| crystal | space group | functional | remark | highest zone-center phonon frequency [cm-1] |
|---|---|---|---|---|
| monoclinic Nb<sub>3</sub>WMo<sub>6</sub> | P2<sub>1</sub>/m | PBEsol | without LO-TO splitting | 263 |
| In3Al2N3P2 | Cm | PBEsol | without LO-TO splitting | 665 |
| orthorhombic Ag<sub>7</sub>Cu<sub>3</sub> | Amm2 | PET-OMAD-S (machine-learned potential) | without LO-TO splitting | 209 |
| Mg3Y3CuGe2 | P-62m | PET-MAD-S 1.6 (machine-learned potential) | without LO-TO splitting | 298 |
| tetragonal Mg<sub>3</sub>Zn<sub>2</sub>Sn | P4/mmm | PET-MAD-S 1.6 (machine-learned potential) | without LO-TO splitting | 235 |
| Ba2LaAg6 | P6/mmm | MACE-MPA-0 (machine-learned potential) | without LO-TO splitting | 139 |
| monoclinic FePd<sub>6</sub>Zn<sub>5</sub> | C2/m | PBEsol | without LO-TO splitting | 231 |
| CrAg8 | I4/mmm | PBEsol | without LO-TO splitting | 186 |